DFT results

FePtAu2 (space group P4mm) by r2SCAN → calculated band gap with spin-orbit coupling 0.00 eV
rhombohedral cesium cerium promethium sulfide (Cs₄CePm₃S₈) (space group R-3m) by r²SCAN+rVV10 → energy of formation -2.1 eV/atom
orthorhombic intermetallic SrNi₂Ir (space group Pmmn) by r2SCAN → interband ε2 (0.5 eV) 82, interband ε2 (0.75 eV) 28, interband ε2 (1 eV) 28, interband ε2 (1.25 eV) 28, interband ε2 (1.5 eV) 26, interband ε2 (2 eV) 18
orthorhombic lithium scandium protactinium selenide (LiScPaSe₄) (space group Imma) by r²SCAN+rVV10 → energy above hull 51 meV/atom, cohesive energy 5.06 eV/atom, density 5.35 g/cm³, formation energy with spin-orbit coupling -1.699 eV/atom
hexagonal Ga1 N2 P1 Ti4 (space group P-6m2) by r2SCAN → mean Bader basin volume (Ti) 9.2 Å³, mean Bader basin volume (Ga) 21.7 Å³, mean Bader basin volume (P) 18.4 Å³, mean Bader basin volume (N) 11.7 Å³
Y5Si2Te (space group I4/mcm) by r2SCAN → nearest neighbours (Y–Si) 2.88 Å, nearest neighbours (Y–Te) 3.28 Å
Pd2Zn3 (space group R-3m) by r2SCAN → elastic constant (C11) 244 GPa, elastic constant (C12) 111 GPa, elastic constant (C13) 84.7 GPa, elastic constant (C33) 206 GPa, elastic constant (C44) 38.2 GPa, elastic constant (C14) -37.9 GPa
orthorhombic lithium magnesium fluoride (Li₃Mg₂F₇) (space group Cmc2₁) by r2SCAN → field gradient Vzz (Mg) 0.59 ×10²¹ V/m², field gradient's asymmetry (Mg) 0.53, quadrupole coupling size (Mg) 2.84 MHz, highest NQR line (Mg) 0.812 MHz